DFT results

r2SCAN+U predicts that a (001) slab of cobalt tetraborate (CoB<sub>4</sub>O<sub>7</sub>) in Cmcm, No. 63 (a half layer of O termination above a half layer of B, a half layer of O and CoB<sub>2</sub>O<sub>3</sub>) has a local magnetic moment of the topmost Co atoms of 2.56 Bohr magnetons.
r2SCAN with HSE06 band edges gives Ni on C's site in 3C-SiC in F-43m (in the growth that favours it most) an E<sub>f</sub>(q = +2, E<sub>F</sub> = E<sub>VBM</sub>) of 1.80 eV, an E<sub>f</sub>(q = 0, E<sub>F</sub> = E<sub>VBM</sub>) of 5.50 eV and an E<sub>f</sub>(q = -1, E<sub>F</sub> = E<sub>VBM</sub>) of 8.25 eV.
r2SCAN meta-GGA gives a (110)-oriented SmTl<sub>3</sub> surface in Pm-3m, No. 221 (SmTl termination above 2 Tl and, on the other side, 2 Tl termination above SmTl) a mean surface excess energy per unit area of 0.73 J m⁻² and an average tensile surface stress (τ<sub>11</sub> + τ<sub>22</sub>)/2 of 1.0 N/m.
r2SCAN with HSE06 band edges gives the Ta<sub>Sr</sub> defect in Sr<sub>4</sub>Ta<sub>2</sub>O<sub>9</sub> in P6<sub>3</sub>/m, No. 176 (at (0, 0, 0) on the 2b Wyckoff position) (remark: From another starting structure this defect rearranged the whole cell, so a lower form exists, its energies are upper limits, and its levels may be wrong) an ε(+3/+2) − E<sub>v</sub> of 4.21 eV, an E<sub>c</sub> − ε(+3/+2) of 1.68 eV, an ε(+2/+1) − E<sub>v</sub> of 4.50 eV, an E<sub>c</sub> − ε(+2/+1) of 1.39 eV, an ε(+1/0) − E<sub>v</sub> of 4.87 eV and an E<sub>c</sub> − ε(+1/0) of 1.02 eV.
r2SCAN with HSE06 band edges predicts that Mn on Ti's site in PbTi3O7 in P21/m (site 2e at 0.55 0.25 0.9, in the growth that favours it most) has an E<sub>f</sub>(q = 0, E<sub>F</sub> = E<sub>VBM</sub>) of 0.11 eV, an E<sub>f</sub>(q = -1, E<sub>F</sub> = E<sub>VBM</sub>) of 1.93 eV and an E<sub>f</sub>(q = -2, E<sub>F</sub> = E<sub>VBM</sub>) of 4.42 eV.
r2SCAN+rVV10 gives the (210) surface of Cd7ZnTe8 in F-43m (ending in half a plane of Cd over Te, from the bulk band edges) an electron affinity χ of 4.40 eV.
r2SCAN meta-GGA predicts that a randomly substituted solid solution of (Ba<sub>x</sub>Ca<sub>1−x</sub>)<sub>2</sub>CuO<sub>3</sub> (x = 0.1) in Immm, No. 71 has an atomic volume of 12.9 Å^3/atom.
r2SCAN meta-GGA predicts that a (20-21)-oriented YIr<sub>6</sub>Ge<sub>3</sub>Si surface in P-6m2, No. 187 (Ge termination above 2 Ge) has a work function of 4.73 eV.
HSE06 hybrid DFT gives a (001)-oriented Sr<sub>2</sub>ZrTiO<sub>6</sub> surface in I4/m, No. 87 (ZrTiO<sub>4</sub> termination above Sr<sub>2</sub>O<sub>2</sub>, from the bulk band edges) an electron affinity χ of 2.38 eV.
r2SCAN on a learned potential's paths predicts that calcium vacancy migration in calcium borohydride borate (Ca<sub>3</sub>(BH<sub>4</sub>)<sub>3</sub>(BO<sub>3</sub>)) in Cmc2<sub>1</sub>, No. 36 (ion charge: 2, path: the easiest) has a migration barrier of 1.43 eV.
r2SCAN+rVV10 predicts that indium oxyfluoride (InOF) in Pmmn, No. 59 has an overall nucleus-to-nucleus thickness of the 2D sheet of 4.60 Å, a bulk layer spacing d of 5.58 Å and a closest interlayer contact distance of 2.78 Å.
r2SCAN+rVV10 with HSE06 band edges gives the H<sub>i</sub> defect in AgInP<sub>2</sub>Se<sub>6</sub> in P-31c, No. 163 an ε(+1/-1) − E<sub>v</sub> of 0.91 eV and an E<sub>c</sub> − ε(+1/-1) of 0.54 eV.
r2SCAN+rVV10 predicts that a (111)-oriented B2 thorium monotelluride surface (a half layer of Te termination above Th) has a γ<sub>surf</sub> of 1.26 J m⁻².
r2SCAN with HSE06 band edges predicts that the V<sub>Mg</sub> defect in MgBe<sub>2</sub>S<sub>3</sub> in Cc, No. 9 (growth conditions giving the lowest defect formation energy) (remark: further charges may be stable) has an E<sub>f</sub>(q = +2, E<sub>F</sub> = E<sub>VBM</sub>) of 0.51 eV, an E<sub>f</sub>(q = 0, E<sub>F</sub> = E<sub>VBM</sub>) of 2.13 eV, an E<sub>f</sub>(q = -1, E<sub>F</sub> = E<sub>VBM</sub>) of 3.30 eV and an E<sub>f</sub>(q = -2, E<sub>F</sub> = E<sub>VBM</sub>) of 5.39 eV.
r2SCAN with HSE06 band edges predicts that the Bi<sub>Pb</sub> defect in orthorhombic lead zirconate (4h site at (0.19, 0.12, 0.5), under the most favorable growth conditions for the defect) has an energy of defect formation with the Fermi level at the gap centre of -0.03 eV.
r2SCAN with HSE06 band edges predicts that the V<sub>Zn</sub> defect in ilmenite-type zinc metatitanate in R-3, No. 148 (growth conditions giving the lowest defect formation energy) (remark: further charges may be stable) has an energy of defect formation with the Fermi level at the gap centre of 1.31 eV.
r2SCAN with HSE06 band edges gives N on S's site in Hg2CdZnS4 in I-42m (remark: further charges may be stable) a number of unpaired electrons (q = +3) of 2, a number of unpaired electrons (q = +2) of 1 and a number of unpaired electrons (q = -1) of 0.00.
r2SCAN meta-GGA gives Pm<sub>2</sub>Ni<sub>3</sub>OsGe<sub>4</sub> in P-4m2, No. 115 an atomic volume of 16.7 Å^3/atom.
r2SCAN+rVV10 predicts that NbHSeS in R3m has an overall nucleus-to-nucleus thickness of the 2D sheet of 3.38 Å, a single-layer strain on separation from the parent crystal of 0.0 %, a bulk layer spacing d of 6.50 Å and a closest interlayer contact distance of 3.68 Å.
HSE06 hybrid DFT gives AgSiF5(010) in #15 (terminated by 2 F, with Ag beneath, from the bulk band edges) an electron affinity χ of 3.17 eV.
r2SCAN with HSE06 band edges predicts that the V<sub>O</sub> defect in ZnAlON in Pmc2<sub>1</sub>, No. 26 (remark: further charges may be stable) has an ε(+2/+1) − E<sub>v</sub> of 1.44 eV, an E<sub>c</sub> − ε(+2/+1) of 2.00 eV, an ε(+1/0) − E<sub>v</sub> of 1.45 eV and an E<sub>c</sub> − ε(+1/0) of 1.99 eV.
r2SCAN with HSE06 band edges gives the H<sub>i</sub> defect in Cu<sub>2</sub>CdSnSe<sub>2</sub>S<sub>2</sub> in C2, No. 5 (growth conditions giving the lowest defect formation energy) an E<sub>f</sub>(q = +1, E<sub>F</sub> = E<sub>VBM</sub>) of 0.89 eV, an E<sub>f</sub>(q = 0, E<sub>F</sub> = E<sub>VBM</sub>) of 1.74 eV and an E<sub>f</sub>(q = -1, E<sub>F</sub> = E<sub>VBM</sub>) of 2.79 eV.
HSE06 hybrid DFT predicts that a nearest-neighbor Mg<sub>Al</sub>–N<sub>O</sub> pair in α-alumina in R-3c, No. 167 (remark: Mg_Al–N_O(-2) is lower with its parts further apart; shallow levels aren't counted) has a q<sub>min</sub> (most negative stable charge) of -2 e.
r2SCAN meta-GGA predicts that a nearest-neighbor Al<sub>B</sub>–Be<sub>B</sub> pair in h-boron nitride has an ε(+1/0) − E<sub>v</sub> of -0.12 eV and an ε(0/-1) − E<sub>v</sub> of 0.91 eV.